DFT results

r²SCAN gives the (010) CV3 surface [Cmcm] (12.6 Å thick layer) a surface energy of 3.05 J/m2.

PET-OMat-S (machine-learned potential) predicts that the (100) Ge3RhSr surface [I4mm] (4.4 Å thick layer) has a surface energy of 0.75 J/m2.

GGA-PBEsol predicts that the (010) AgHg2InS4 surface [Cm] (8.2 Å thick layer) has a surface energy of 0.27 J/m2.

GGA-PBEsol predicts that the (100) surface of Ag8In [I4/mmm] (17.3 Å film) has a surface energy of 1.11 J/m2.

LDA predicts that the (001) Ba2O4V surface [I4/mmm] (6.6 Å thick layer) has a surface energy of 0.58 J/m2.

LDA predicts that the (10-11) Ag2CSc2 surface [R-3m] (11.2 Å thick layer) (remark: doubtful: it includes the strain energy of another functional's geometry) has a surface energy of 1.11 J/m2.

PET-OMat-S (machine-learned potential) predicts that the (001) Mg2ZnZr2 surface [I4/mmm] (10.3 Å thick layer) has a surface energy of 0.69 J/m2.

r²SCAN predicts that the (11-20) AcNaPo2 surface [R-3m] (9.6 Å thick layer) has a surface energy of 0.52 J/m2.

r2SCAN+rVV10+SOC predicts that the (100) surface of LaCuAuGe2 [I-4m2] (6.4 Å film) has a surface energy of 1.47 J/m2.

HSE predicts that the (100) Pt7Si2Zr surface [I4/mmm] (6.0 Å thick layer) (remark: doubtful: it includes the strain energy of another functional's geometry) has a surface energy of 2.06 J/m2.

HSE gives the (11-20) AgBPdPt surface [R3m] (7.7 Å thick layer) (remark: doubtful: it includes the strain energy of another functional's geometry) a surface energy of 1.42 J/m2.

r²SCAN gives the (10-10) Ag2CoCu3 surface [P-3m1] (9.2 Å thick layer) a surface energy of 1.16 J/m2.

HSE predicts that the (100) FeRuTi6 surface [I4/mmm] (4.2 Å thick layer) (remark: doubtful: it includes the strain energy of another functional's geometry) has a surface energy of 2.09 J/m2.

HSE predicts that the (110) Cu2Ge3Sr3 surface [Cmcm] (7.9 Å thick layer) (remark: doubtful: it includes the strain energy of another functional's geometry) has a surface energy of 0.85 J/m2.

PET-OMat-S (machine-learned potential) predicts that the (110) surface of TaIr [P4/mmm] (6.0 Å film) has a surface energy of 2.75 J/m2.

vdW-DF-cx gives the (0001) Ir2Sc4Si surface [R-3m] (14.6 Å thick layer) (remark: doubtful: it includes the strain energy of another functional's geometry) a surface energy of 1.40 J/m2.

r2SCAN+D3(BJ) predicts that the (001) Ga3Sr2 surface [Cmcm] (4.3 Å thick layer) has a surface energy of 0.87 J/m2.

PET-MAD-S 1.6 (machine-learned potential) predicts that the (010) surface of Rh2CuAl8 [C2/m] (6.8 Å film) has a surface energy of 1.19 J/m2.

optPBE-vdW predicts that the (110) GaInLaY surface [P4mm] (13.0 Å thick layer) (remark: doubtful: it includes the strain energy of another functional's geometry) has a surface energy of 0.96 J/m2.

PET-OMat-S (machine-learned potential) gives the (100) CuNiSi2Y surface [I-4m2] (7.9 Å thick layer) a surface energy of 1.63 J/m2.

GGA-PBEsol gives the (010) surface of ScIn4N5 [Cm] (7.0 Å film) a surface energy of 1.47 J/m2.

r²SCAN gives the (100) BiBrSr4Te2 surface [I4/mmm] (13.2 Å thick layer) a surface energy of 0.34 J/m2.

GGA-PBEsol predicts that the (100) CoGeHf surface [Pnma] (12.8 Å thick layer) has a surface energy of 2.42 J/m2.

HSE gives the (001) surface of Ni5Si [Pmmn] (9.8 Å film) (remark: doubtful: it includes the strain energy of another functional's geometry) a surface energy of 1.98 J/m2.

GGA-PBEsol gives the (10-10) La3STe2 surface [P-3m1] (11.2 Å thick layer) a surface energy of 1.08 J/m2.

vdW-DF3-opt2 predicts that the (110) AgPdSc2 surface [P4/mmm] (9.4 Å thick layer) (remark: doubtful: it includes the strain energy of another functional's geometry) has a surface energy of 1.34 J/m2.

GGA-PBEsol predicts that the (110) surface of Ti5Se4 [I4/m] (6.8 Å film) has a surface energy of 0.64 J/m2.

GGA-PBEsol predicts that the (101) Pd4RhZn5 surface [P4/mmm] (8.9 Å thick layer) has a surface energy of 1.95 J/m2.

r²SCAN predicts that the (010) N2S2SeY4 surface [C2/m] (3.8 Å thick layer) has a surface energy of 0.91 J/m2.

MS0 gives the (100) surface of BeCd2SeTe2 [I-4m2] (8.5 Å film) a surface energy of 0.29 J/m2.

SevenNet-0 (machine-learned potential) predicts that the (100) IrO3Sr2 surface [Immm] (3.6 Å thick layer) has a surface energy of 0.76 J/m2.

r²SCAN predicts that the (100) TiV5 surface [Cmmm] (4.3 Å thick layer) has a surface energy of 2.39 J/m2.